Simulation summary

| formula | system | functional | remark | adsorption-induced dipole moment per cell, positive if its positive end points away from the surface [e Å] | zero-point vibrational energy correction to E_ads [eV] | harmonic entropy change of adsorption, ΔS_ads(250 °C, 1 bar) [J/(mol K)] |
|---|---|---|---|---|---|---|
| amorphous HfO2 with 6.7 OH/nm² | bis(ethylbenzene)molybdenum adsorbed, 1.19 nm² surface unit cell | r2SCAN+rVV10 | crowded by its periodic images; one patch of a glass that a learned potential made | 0.11 | 0.03 | -190 |